1. cadmium silicon phosphide chalcopyrite, Br-on-P substitution, 1 out of 16: SCAN+rVV10 (remark: doubtful: it includes the strain energy of another functional's geometry) ΔE_sub 1.6 eV
2. chalcostibite copper antimony disulfide, Au-on-Cu substitution, 1 out of 8: r2SCAN meta-GGA ΔE_sub 1.1 eV